With GGA-PBEsol, we obtain for lanthanum scandate (space group P3m1, trigonal) an elastic constant C44 of 72.85 GPa. With PBE+D3(BJ), we obtain for In4Te2SeS (space group P3m1, trigonal) (+4.5% biaxial strain in the (0001) plane) (remark: doubtful: the gap is so narrow that the bands may be crossed or inverted) a calculated band gap of 0.1 eV. Calculations on B2 AlRh (space group Pm-3m) with MACE-MPA-0 (machine-learned potential) yield a bulk modulus of 204 GPa. With GGA-PBEsol, we obtain for Ba4Mg2In2Si3Ge (space group Fmm2) (-0.5% uniaxial strain along [001]) a lattice constant a of 9.156 Å, a lattice constant b of 9.887 Å, a lattice constant c of 15.75 Å, a density of 4.587 g/cm³, a mean distance to the nearest neighbour of 2.938 Å and a shortest distance from Ba to its first shell of neighbours of 3.582 Å. With MACE-MPA-0 (machine-learned potential), we obtain for Pt5ZnSi (space group P4/mmm, tetragonal) a volume of 15 Å³ per atom. With HSE06@PBE, we obtain for MgZnTe2 (space group P3m1) (-2.4% biaxial strain in the (0001) plane) a calculated smallest direct gap of 2.354 eV. With LDA, we obtain for gold(I) bromide (space group P4_2/ncm, tetragonal) (+1.2% biaxial strain in the (001) plane) an electron effective mass of 0.78 electron masses. With GGA-PBE, we obtain for copper antimony diselenide (space group R3m, rhombohedral) a volume of 27 Å³ per atom.